Sr2AlO3Br (space group P4/nmm) by r²SCAN → magnetic moment 0.00 μ_B/atom
ordered LiBr₀.₅Cl₀.₅ (space group R3̄m) by r²SCAN → magnetic moment 0.00 μ_B/atom
UH₃CPO₅ (space group P1̄) by r²SCAN+rVV10 → magnetic moment 0.00 μ_B/atom
HfFe6Ge4Si2 (space group P6/mmm) by r²SCAN → magnetic moment 0.00 μ_B/atom
Ba3Rh4Zn4 (space group I-43m) by r²SCAN → magnetic moment 0.00 μ_B/atom
KGa2PS6 (space group P1) by HSE06 → magnetic moment 0.00 μ_B/atom
Nd₁₁Ni₄In₉ (space group Cmmm) by r²SCAN (remark: 4f moments left out) → magnetic moment 0.00 μ_B/atom
AgBi₁₅Ge₁₆Te₄₈ (space group C2) by r²SCAN+rVV10 (remark: the magnetic order is undecided) → magnetic moment 0.01 μ_B/atom
Ti₃GaC (space group Cmcm) by GGA-PBEsol → magnetic moment 0.00 μ_B/atom
Ti₃Ni₇ (space group C2/m) by OFR2 → magnetic moment 0.00 μ_B/atom
InGaSiTeSe (space group P3m1) by r²SCAN → magnetic moment 0.00 μ_B/atom
Sc₅Pt₄Si₆ (space group Immm) by r²SCAN → magnetic moment 0.00 μ_B/atom
ZrNbPd₆ (space group P4/mmm) by r²SCAN → magnetic moment 0.14 μ_B/atom
SrCa₂O₃ (space group P3̄m1) by r²SCAN → magnetic moment 0.00 μ_B/atom
La₃Zn₄Ga₄ (space group Immm) by r²SCAN → magnetic moment 0.00 μ_B/atom
NiCuBi₂ (space group P3̄m1) by r²SCAN → magnetic moment 0.00 μ_B/atom